We ran PBE0@PBE on substitutional Zn on the Ga site ($\mathrm{Zn_{Ga}}$) in a sheet of gallium(II) sulfide (1 of 18 replaced) and found that its computed largest E$_{g}$ near the Fermi energy is 2.245 eV, its computed HOMO-LUMO energy gap ΔE$_{HL}$ is 1.505 eV, its net spin magnetic moment per cell is 1 Bohr magnetons and its largest local spin magnetic moment μ$_{spin}$ is 0.134 Bohr magnetons.